Co₃Si (Pm3̄m), ε_biax = +0.75% in the (111) plane | SevenNet-l3i5 (machine-learned potential) | frequency of the lowest Γ-point optical mode (negative values denote imaginary frequencies) 155.2 cm⁻¹
Ta₂O₅ (Pmmn), under biaxial strain of +1.6% in the (100) plane, other dimensions fixed | HSE06 hybrid DFT | theoretical energy band gap 4.00 eV [experiment: unstrained Ta2O5 (phase not stated): band gap 4.0 eV (approximate)]
BaZn₂P₂ (Fmmm) | DFT (PBEsol) | DOS near E_F (about ±0.4 eV) 0.321 states/eV per atom | highest Γ-point phonon frequency of the simulation cell 262.8 cm⁻¹
Ag₂Zn₂TeO₆ (C2/m) | r2SCAN meta-GGA | electron effective mass m* 0.45 m_0